Simulation summary

| crystal | symmetry | functional | result |
|---|---|---|---|
| BaAcMnS4 | Cmcm | r²SCAN | distance between the nearest manganese and sulfur atoms 2.35 Å; distance between the nearest actinium and sulfur atoms 2.99 Å; distance between the nearest barium and sulfur atoms 3.06 Å |
| LiPaTa2O8 | C2/m, No. 12 | r²SCAN | distance between the nearest tantalum and oxygen atoms 1.91 Å; distance between the nearest protactinium and oxygen atoms 2.12 Å; distance between the nearest lithium and oxygen atoms 2.13 Å |
| La3Y | P-6m2 | r²SCAN | distance between the nearest lanthanum and yttrium atoms 3.68 Å; NN La–La separation 3.73 Å |
| La2Ru5Ga9 | I4/mmm, No. 139 | r²SCAN | distance between the nearest ruthenium and gallium atoms 2.42 Å; NN Ga–Ga separation 2.58 Å; distance between the nearest lanthanum and gallium atoms 3.08 Å |
| BaAgSb | I4_1md, No. 109 | r2SCAN+rVV10 | distance between the nearest silver and antimony atoms 2.76 Å; distance between the nearest barium and antimony atoms 3.64 Å |
| Th2CoSi2 | C2/m, No. 12 | r²SCAN | distance between the nearest cobalt and silicon atoms 2.35 Å; distance between the nearest thorium and cobalt atoms 2.89 Å; distance between the nearest thorium and silicon atoms 2.92 Å |
| CsRbEu2Sb2 | P4mm | r2SCAN+rVV10 | distance between the nearest europium and antimony atoms 3.25 Å; distance between the nearest rubidium and antimony atoms 3.75 Å; distance between the nearest cesium and antimony atoms 3.78 Å |
| Ca12MgAg5 | Immm, No. 71 | r²SCAN | NN Ag–Ag separation 2.83 Å; distance between the nearest calcium and silver atoms 3.04 Å; distance between the nearest calcium and magnesium atoms 3.60 Å |
| CoRh2Al8 | Immm | r²SCAN | distance between the nearest cobalt and aluminum atoms 2.55 Å; distance between the nearest rhodium and aluminum atoms 2.56 Å |
| EuGaF6 | Fm-3m, No. 225 | r²SCAN | distance between the nearest gallium and fluorine atoms 1.89 Å; distance between the nearest europium and fluorine atoms 2.23 Å |
| Ca2PdGa7 | P-4m2, No. 115 | r²SCAN | NN Ga–Ga separation 2.48 Å; distance between the nearest palladium and gallium atoms 2.55 Å; distance between the nearest calcium and gallium atoms 3.21 Å |
| Cs2TiOF4 | Cmcm, No. 63 | r²SCAN | distance between the nearest titanium and oxygen atoms 1.67 Å; distance between the nearest titanium and fluorine atoms 1.91 Å; distance between the nearest cesium and fluorine atoms 3.01 Å; distance between the nearest cesium and oxygen atoms 3.09 Å |